Computed values

Within r2SCAN+rVV10, monoclinic Ba3Au3Zn (C2/m, no. 12) is found to have a magnetic moment of 0.00 Bohr magnetons per atom.
Within r2SCAN, FeNi5 (C2/m) is found to have a magnetic moment of 1.08 Bohr magnetons per atom.
LiNbO3-type MgSnO3 was studied in r2SCAN, where its magnetic moment equals 0.00 Bohr magnetons per atom.
stillwellite-type SrBPO5 was studied in r2SCAN, where its magnetic moment equals 0.00 Bohr magnetons per atom.
Within r2SCAN, Ta3Tc (P4/mmm) is found to have a magnetic moment of 0.00 Bohr magnetons per atom.
ScMo2O6 (P21) was studied in r2SCAN+U, where its magnetic moment equals 0.00 Bohr magnetons per atom.
Within r2SCAN, triclinic Fe4Ni3 (P-1, no. 2) is found to have a magnetic moment of 1.91 Bohr magnetons per atom.
monoclinic CaV4O8 (C2/m, no. 12) was studied in r2SCAN+U (remark: the magnetic order is undecided), where its magnetic moment equals 0.46 Bohr magnetons per atom.
Within PBEsol, monoclinic UCo3Si2 (C2/m, no. 12) (remark: the magnetic order is undecided) is found to have a magnetic moment of 0.00 Bohr magnetons per atom.
Within r2SCAN, orthorhombic CaPd5As2 (Immm, no. 71) is found to have a magnetic moment of 0.00 Bohr magnetons per atom.
monoclinic Hf2Co3Ni4 (C2, no. 5) was studied in r2SCAN, where its magnetic moment equals 0.53 Bohr magnetons per atom.
monoclinic Ti2TaC2 (C2/c, no. 15) was studied in LDA, where its magnetic moment equals 0.00 Bohr magnetons per atom.
NiFe2O4 (P4122) was studied in r2SCAN+rVV10, where its magnetic moment equals 0.29 Bohr magnetons per atom. Experimentally, NiFe2O4 (inverse spinel, Fd-3m) has a saturation moment per atom of 0.314 μB (0 K).
Within r2SCAN+rVV10, orthorhombic CaAlO(BO3) (Ccc2, no. 37) is found to have a magnetic moment of 0.00 Bohr magnetons per atom.
rhombohedral Th2HgC (R3m, no. 160) was studied in r2SCAN, where its magnetic moment equals 0.00 Bohr magnetons per atom.
monoclinic ZnZr6N3 (P2_1/m, no. 11) was studied in r2SCAN, where its magnetic moment equals 0.00 Bohr magnetons per atom.
Within r2SCAN, SrNi2Si2N (I4/mmm) is found to have a magnetic moment of 0.00 Bohr magnetons per atom.
hexagonal ErPtP (P-6m2, no. 187) was studied in r2SCAN (remark: 4f moments left out), where its magnetic moment equals 0.00 Bohr magnetons per atom.
Within r2SCAN, monoclinic BiZn24V15O64 (Cm, no. 8) is found to have a magnetic moment of 0.00 Bohr magnetons per atom.
Within HSE06, MgSn7Nb8O28 (C2) is found to have a magnetic moment of 0.00 Bohr magnetons per atom.
Within r2SCAN, orthorhombic GdTeI (Pmmn, no. 59) is found to have a magnetic moment of 0.00 Bohr magnetons per atom.
Within r2SCAN, Sr3SiO5 (P4/ncc) is found to have a magnetic moment of 0.00 Bohr magnetons per atom.
hexagonal SrMg3Ag2 (P6/mmm, no. 191) was studied in r2SCAN+rVV10, where its magnetic moment equals 0.00 Bohr magnetons per atom.
Within r2SCAN, hexagonal HfBe5 (P6/mmm, no. 191) is found to have a magnetic moment of 0.00 Bohr magnetons per atom.
triclinic Ag2HgSnSe2S2 (P1, no. 1) was studied in r2SCAN+rVV10, where its magnetic moment equals 0.00 Bohr magnetons per atom.
rhombohedral PbNb2O6 (R3m, no. 160) was studied in r2SCAN, where its magnetic moment equals 0.00 Bohr magnetons per atom.
monoclinic Ti2Mo2C3 (C2/m, no. 12) was studied in LDA, where its magnetic moment equals 0.00 Bohr magnetons per atom.
Within LDA, trigonal YZr2N3 (P-3m1, no. 164) is found to have a magnetic moment of 0.00 Bohr magnetons per atom.
Ti3SnC2 (P63/mmc) was studied in LDA, where its magnetic moment equals 0.00 Bohr magnetons per atom.
hexagonal Ba5Ga5Sb (P-6m2, no. 187) was studied in r2SCAN, where its magnetic moment equals 0.00 Bohr magnetons per atom.
Within r2SCAN+rVV10, 2H-GaSb is found to have a magnetic moment of 0.00 Bohr magnetons per atom.
Within HSE06, rhombohedral CdGaSbTe (R3m, no. 160) is found to have a magnetic moment of 0.00 Bohr magnetons per atom.